GGA-PBEsol predicts that a (110) film of LaIn (about 14 Å thick, with Ga for the outermost In) has an E_vac − EF of 3.08 eV. r2SCAN+rVV10 predicts that a hexagonal CsPo(11-20) slab (space group P6_3/mmc) (film thickness 12.4 Å) (remark: doubtful) has an E_vac − EF of 3.00 eV. HSE06 hybrid DFT gives a tetragonal WGe2(101) slab (space group I4/mmm) (film thickness 6.1 Å) an E_vac − EF of 4.87 eV. r2SCAN meta-GGA gives a monoclinic Zr2TiC2(010) slab (space group C2/m) (film thickness 7.0 Å) an E_vac − EF of 3.68 eV. r2SCAN meta-GGA gives a tetragonal PdTl2(101) slab (space group I4/mcm) (film thickness 8.7 Å) an E_vac − EF of 3.88 eV. HISS+SOC predicts that an orthorhombic Nb2RhAu2(110) slab (space group Immm) (film thickness 9.3 Å) has an E_vac − EF of 4.94 eV. r2SCAN-L predicts that a hexagonal SrAu2In(10-10) slab (space group P6_3/mmc) (film thickness 12.4 Å) has an E_vac − EF of 3.12 eV. DFT-LDA gives the (10-10) surface of Sc6MnAs2 (space group P-62m) (6.2 Å film) an E_vac − EF of 3.18 eV. vdW-DF2 predicts that a tetragonal WRhPt(110) slab (space group I4mm) (film thickness 9.7 Å) has an E_vac − EF of 5.22 eV. GGA-PBEsol predicts that the (001) surface of Ta3WMo8 (space group Immm) (4.8 Å film) has an E_vac − EF of 4.07 eV. optPBE-vdW gives a CrB-type YGe(100) slab (film thickness 8.5 Å) an E_vac − EF of 3.94 eV. HSE06 hybrid DFT gives the (110) surface of BaSr3Cu2 (space group C2/m) (8.3 Å film) an E_vac − EF of 2.53 eV. DFT-LDA predicts that a tetragonal MgPd8(110) slab (space group I4/mmm) (film thickness 11.7 Å) has an E_vac − EF of 5.41 eV. MVS predicts that an orthorhombic Sc6IrAg5(010) slab (space group Cmmm) (film thickness 14.3 Å) has an E_vac − EF of 3.78 eV. HSE12 gives a hexagonal Sc2AsTe(11-20) slab (space group P6_3/mmc) (film thickness 5.9 Å) an E_vac − EF of 3.67 eV. r2SCAN meta-GGA gives a tetragonal Ti4WGe3(101) slab (space group I4/mcm) (film thickness 4.5 Å) an E_vac − EF of 4.12 eV.